Calculated properties

## wurtzite InAs [No. 186], In self-interstitial (In(i)), in the growth that favours it most
r2SCAN+rVV10 with HSE06 band edges results
remark: further charges may be stable
formation energy with Fermi level in mid gap: 1.43 eV

## hexagonal CdSe, Cd-site Ta (TaCd)
r2SCAN+rVV10 with HSE06 band edges results
remark: further charges may be stable
transition level above valence band (+3/+2): 0.64 eV
transition level below conduction band (+3/+2): 0.94 eV
transition level above valence band (+2/+1): 1.04 eV
transition level below conduction band (+2/+1): 0.55 eV

## W2MoSe6 [No. 187], Se-on-W antisite defect (SeW)
r2SCAN+rVV10 with HSE06 band edges results
transition level above valence band (0/-1): 0.93 eV
transition level below conduction band (0/-1): 0.61 eV
transition level above valence band (-1/-2): 1.24 eV
transition level below conduction band (-1/-2): 0.30 eV

## 4H-SiC, C-site Sn (SnC), site 2b at 1/3 2/3 0.44
r2SCAN with HSE06 band edges results
unpaired electrons (charge +1): 1
unpaired electrons (charge 0): 0.00

## AgZn2AlTe4 [I-42m], (110) surface, ending in Te over 2 Zn, from the bulk band edges
r2SCAN+rVV10 results
electron affinity: 3.83 eV

## B11 TiAg(100) surface, terminated by a half layer of TiAg, with TiAg beneath
r2SCAN meta-GGA results
outer atoms move out from slab middle (Ti): -0.16 Å
outer atoms move out from slab middle (Ag): -0.06 Å

## Fe6Si(10-11) surface [No. 166], terminated by a half layer of Si, with Fe beneath
r2SCAN meta-GGA results
moment within spheres of topmost atoms (Fe): 3.01 μB

## bixbyite In2O3 [No. 206], Ga–vacancy defect pair (GaIn–VIn)
PBE0 results
transition level above valence band (0/-1): 2.59 eV
transition level above valence band (-1/-3): 2.61 eV

## SbAsSe3 [No. 62], As/Sb site exchange, charge: 0
r2SCAN+rVV10 results
energy to exchange two nearby atoms: 0.17 eV

## LiTbSe2 [No. 166], Se-site As (AsSe), in the growth that favours it most
r2SCAN with HSE06 band edges results
formation energy with Fermi level at valence band top (charge +3): 0.71 eV
formation energy with Fermi level at valence band top (charge +2): 1.30 eV
formation energy with Fermi level at valence band top (charge +1): 1.13 eV
formation energy with Fermi level at valence band top (charge 0): 1.35 eV
formation energy with Fermi level at valence band top (charge -1): 2.19 eV

## In6TeO12 [No. 148], O-site C (CO), site 18f at 0.03 0.18 0.88
r2SCAN with HSE06 band edges results
remark: further charges may be stable
transition level above valence band (+1/0): 2.86 eV
transition level below conduction band (+1/0): 0.01 eV

## Bi2Si2O7 [C2/m], N on O's site, site 8j at 0.25 0.15 0.25, in the growth that favours it most
r2SCAN with HSE06 band edges results
remark: further charges may be stable
formation energy with Fermi level in mid gap: 2.32 eV

## LaGaTeO6(10-10) surface [No. 163], terminated by Ga (out of GaTe), with a half layer of O, a half layer of O, Te (out of GaTe) and La2O4 beneath, from the bulk band edges
HSE06 hybrid DFT results
ionization energy: 8.06 eV

## Cu2AlBSe4 [I-4], Mg on Cu's site, site 2c at 0 0.5 0.25
r2SCAN with HSE06 band edges results
emission width at 300 K (hole capture at charge -1): 0.35 eV

## tetragonal SrTiO3, N(i) diffusion, +3 charge state
r2SCAN meta-GGA results
remark: this method missed its lab check
migration barrier (within the (0 0 1) plane): 0.32 eV

## Ba3Ir(CN)3 [No. 176], C monovacancy (VC)
r2SCAN with HSE06 band edges results
zero phonon line (hole capture at charge -1): 0.64 eV
relaxation energy (hole capture at charge -1): 0.33 eV
mean phonon energy (hole capture at charge -1): 56 meV
classical barrier to nonradiative capture (hole capture at charge -1): 0.08 eV

## BaGaF5 [P212121], Mg on Ga's site
HSE06 hybrid DFT results
remark: further charges may be stable
transition level above valence band (+1/0): 1.10 eV
transition level below conduction band (+1/0): 7.44 eV
transition level above valence band (0/-1): 1.71 eV
transition level below conduction band (0/-1): 6.83 eV

## CdSiSb2 [No. 122], Cd-site Li (LiCd), in the growth that favours it most
r2SCAN+rVV10 with HSE06 band edges results
formation energy with Fermi level in mid gap: 0.39 eV

## Zr3Co2CuAl3(10-10) surface [No. 189], Al-terminated, with Co beneath
r2SCAN meta-GGA results
work function: 4.36 eV

## alpha-quartz SiO2 [P3221], Ge on Si's site next to Ge on Si's site
HSE06 hybrid DFT results
net spin moment (charge 0): 0 μB

## RbHSO4 [No. 7], O-site F (FO), site 2a at 0.84 0.49 0.94
r2SCAN with HSE06 band edges results
unpaired electrons (charge +1): 0.00
unpaired electrons (charge 0): 1
unpaired electrons (charge -1): 0.00

## LaMg2NbN4 [Pmn21]
r2SCAN with HSE06 band edges results
p type limit above valence band: 1.28 eV
n type limit below conduction band: 0.38 eV

## K2TeO3 [P-3], O vacancy
r2SCAN with HSE06 band edges results
unpaired electrons (charge +2): 0.00
unpaired electrons (charge +1): 1
unpaired electrons (charge 0): 0.00
unpaired electrons (charge -1): 1

## BaZnPF [P4/nmm], self-trapped electron
r2SCAN meta-GGA results
remark: no self-trapped carrier was found
trapping energy: 0.00 eV